Calculated properties

With PET-OMAD-S (machine-learned potential), we obtain for BaCaCdAsBi(100) [Cmc21, #36] (t_film = 6.8 Å) a surface energy of 0.67 J/m². With DFT (PBEsol), we obtain for SrCu2Sn(11-20) [R-3m, #166] (t_film = 4.4 Å) a surface energy of 0.89 J/m². Calculations on MoIr3Al2(110) [P4/mmm, #123] (t_film = 10.2 Å) with DFT-LDA (remark: doubtful: it includes the strain energy of another functional's geometry) yield a surface energy of 2.86 J/m². With HSE06 hybrid DFT, we obtain for TiNb2(100) [I4/mmm, #139] (t_film = 11.4 Å) (remark: doubtful: it includes the strain energy of another functional's geometry) a surface energy of 2.01 J/m².